First-principles data

ωB97X-D3(BJ) run on gas-phase Rh(hfac)(CO)2 + N2H4 ⟶ Rh(NH2NH)(CO)2 + Hhfac, Hhfac: hexafluoroacetylacetone (enol), hfac: hexafluoroacetylacetonate finished: ΔS_rxn at 298 K and 1 bar = 30.3 J/(mol K), ΔZPE of reaction = 1.5 kJ mol⁻¹
DFT (r2SCAN) run on titanium (Ti) in P6_3/mmc, substitutional Sn on the Ti site at the maximum of the generalized stacking fault energy (GSFE) curve for 1/3[-12-10] slip on the (10-10) plane (remark: this method probably overstates the magnetism) finished: dNN(Sn), site closest to fault plane = 2.824 Å, nearest-neighbor distance of Sn far from the fault = 2.896 Å
r²SCAN on HSE06 geometries run on hexagonal boron nitride, Be_B-Be_B pair, q = +1, S = 3/2, approximately C1 symmetry, experimental lattice finished: sum of B atomic spin populations = -0.13 electrons, sum of Be atomic spin populations = 0.01 electrons, sum of N atomic spin populations = 3.12 electrons
r²SCAN with semicore states run on amorphous Ga-Zn-O with Ga:Zn = 1:1, O atom (bonded to 1 Ga and 2 Zn at 1.82 to 1.94 Å) (the higher in coupling of 2 such), defect-free, melt-quenched sample 5 (remark: such values missed their lab check; a learned potential made the glass) finished: NQCC C_Q for ¹⁷O = 5.31 MHz
ωB97X-D3(BJ) run on oxidative addition reaction RhCl3 + H2O → RhH(OH)Cl3 in the gas phase (remark: a ground state's spin is unsure; a species has a lower, rearranged form) finished: ΔS_rxn at 298 K and 1 bar = -135.6 J/(mol K), ΔZPE of reaction = 1.5 kJ mol⁻¹
r²SCAN ΔSCF on r²SCAN+rVV10 geometries run on hydroxylated monoclinic HfO2(001), with 7.6 bridging OH per nm², Cl atom (bonded to B; accepting an H bond from O; one of 2 alike) of intact adsorbed BCl3, coverage 0.95 per nm² (remark: not checked against measurements) finished: Cl 2p3/2 binding energy shift relative to Cl bonded to B in gas-phase BCl3 = -2.59 eV, initial-state contribution to the Cl 2p3/2 core-level shift relative to Cl bonded to B in gas-phase BCl3 = -1.18 eV, Cl 2p3/2 BE shift due to final-state effects, referenced to Cl bound to B in BCl3 vapor = -1.41 eV
PW6B95-D3(BJ)//ωB97X-D3(BJ) run on pre-reaction complex of the gas-phase protolysis B(CH3)3 + N2H4 → B(CH3)2(NHNH2) + CH4, 2S+1 = 1 (remark: not checked against measurements) finished: H − H(separated reactants) at 298 K = -69.5 kJ mol⁻¹
DFT (r2SCAN) run on amorphous Ga-Zn-O with Ga:Zn = 5:1, Ga atom (bonded to 5 O; 3.44 Å from the defect) at interstitial H (charge +1; as a hydroxyl; nearest metals Ga at 2.5 Å, Ga at 2.6 Å, Ga at 3.1 Å, Ga at 3.4 Å and Ga at 3.5 Å) (remark: such values missed their lab check; a learned potential made the glass) finished: ⁷¹Ga quadrupole coupling C_Q (eQV_zz/h) = 6.9 MHz, asymmetry parameter of the nuclear quadrupole interaction = 0.27
r²SCAN+rVV10 run on bilayer of GaSe-type GaInS2 (S-Ga-In-S from the bottom) on HfSe2 with its upper layer shifted 5/12 of the cell's long diagonal from AbC CaaC stacking, sites lettered bottom to top, anions in capitals, strained to a common lattice, AbC AbbA at 1/3 (remark: not checked against measurements) finished: energy relative to AbC AbbA stacking = 11.34 meV per unit cell, interlayer distance between facing atomic planes = 3.180 Å, electrostatic potential difference (vacuum above minus vacuum below) = -354.7 mV
DFT (r2SCAN) run on C-type yttrium oxide, Ni_Y, 6-fold O-coordinated Y site, mean distance 2.28 Å, total magnetic moment 2 μB for q = -1 and 1 μB for q = -2, metastable configuration for q = -2 (remark: such values missed their lab check) finished: structural relaxation energy of the q = -1 state from the atomic positions of the q = -2 state = 1.94 eV
r²SCAN+rVV10 run on Q³ α-cristobalite SiO2(101) surface (4.9 SiOH nm⁻²), band of the Ru-O stretch of O bonded to C and Ru (mixed with the skeletal bend at Ru bonded to four O; one mode per cell) at the reacting site after the step O-Ru(C5H5)* + HCOOH → O-Ru(O2CH)* + CpH (earlier: RuCp2 binds at O-H and loses Cp as CpH), computational cell 1.6 nm² in area (remark: such values missed their lab check in r2SCAN+rVV10; the product may have lower forms; less sure, as it couples to atoms that were held) finished: harmonic wavenumber = 407 1/cm, ω_harm (D in place of H) = 400 1/cm
DFT (r2SCAN) run on ordered Mg0.25Zn0.75Se in P-43m, Ge_Se, ordered alloy (remark: this charge state isn't settled) finished: Bader charge on Ge for defect charge state q = +4 = 0.78 e, Bader charge on Ge for defect charge state q = +1 = -0.18 e, Bader charge on Ge for defect charge state q = 0 = -0.59 e, Bader charge on Ge for defect charge state q = -1 = -0.75 e, Bader charge on Ge for defect charge state q = -2 = -0.98 e